First-principles data

[DD-PBE0 on HSE06 geometries] monoclinic ZrO2 in P2_1/c, fluorine–calcium defect pair (FO–CaZr), charge 0, spin 1/2, on the O site with 3 Zr at a mean 2.09 Å, about C1 symmetry, nucleus: Zr with 7 O at 2.05 to 2.30 Å, 4.03 Å from the atom with the most spin (remark: this charge is never the stable one; the isotropic part is numerically unsure by about 3 MHz; the isotropic part lacks core polarization): a_iso(⁹¹Zr) = -9.06 MHz